Calculated properties

clean TiN(100), reaction [C5H7O2]* + RuCpEt(CO)2 → Et* + [C5H7O2]Ru(C5H5)(CO)2* (RuCpEt(CO)2 = dicarbonyl(cyclopentadienyl)(ethyl)ruthenium) at a full inhibitor layer of acetylacetone (enol) (bound by Hacac → C5H7O2* + ½ H2; 3.4 per nm²), in-plane cell area 1.78 nm², pressure of the gas 10 Pa | transition-state theory on optB88-vdW//r2SCAN+rVV10 (remark: not checked against measurements; from a constrained structure, not a true saddle; its electronic state is in doubt; the final products' energy is unknown; with estimated vibrations) | log10 of the net rate per site in s⁻¹, ignoring competing reactions (150 °C) -52.5 | log10 of the net rate per site in s⁻¹, ignoring competing reactions (250 °C) -42.9 | log10 of the net rate per site in s⁻¹, ignoring competing reactions (350 °C) -36.3
non-crystalline Al2O3 with 7.2 surface OH groups per square nanometer, reaction O-H* + Hf(OiPr)4 → O-Hf(OiPr)3* + iPrOH (Hf(OiPr)4 = tetraisopropoxohafnium), surface cell area 2.22 nm² | r2SCAN+rVV10 (remark: one patch of a glass that a learned potential made; the slab has a lower form) | lower bound on the transition state's imaginary frequency 643 cm-1 | zero-point correction to the transition-state energy (relative to the separated reactants) 0.01 eV
non-crystalline HfO2 with 6.7 surface OH groups per square nanometer, reaction [C5H13O2Si]* + MoCl5 → Cl* + [C5H13O2Si]MoCl4* at a full inhibitor layer of trimethoxy(propyl)silane (bound by Si(nPr)(OMe)3 + H* → SiC5H13O2* + CH4O; 2.5 per nm²), in-plane cell area 1.19 nm², pressure of the gas 10 Pa | transition-state theory on optB88-vdW//r2SCAN+rVV10 (remark: not checked against measurements; an unconfirmed saddle; one patch of a glass that a learned potential made; with estimated vibrations) | log10 of the rate constant of the reaction from the adsorbed state in s⁻¹ (400 °C) 1.1
hydroxylated hexagonal La2O3(0001), with 10.0 OH per nm², reaction Hf(NMe2)4 → Hf(NMe2)3* + NMe2* (Hf(NMe2)4 = tetrakis(dimethylamido)hafnium), 1.20 nm² cell, gas at 10 Pa | transition-state theory on rev-vdW-DF2//r2SCAN+rVV10 (remark: this method missed its lab check on sticking probabilities; a lower path may exist; includes a rearrangement of the surface; the product can fall back, so it assumes a further step that takes 1 s; the slab has a lower form; the surface has many forms, and lower ones may exist; with estimated vibrations) | log10 of the net rate per site in s⁻¹, ignoring competing reactions (150 °C) -7.5 | log10 of the net rate per site in s⁻¹, ignoring competing reactions (250 °C) -10.1 | log10 of the net rate per site in s⁻¹, ignoring competing reactions (350 °C) -11.8 | log10 of the net rate per site in s⁻¹, ignoring competing reactions (450 °C) -13.1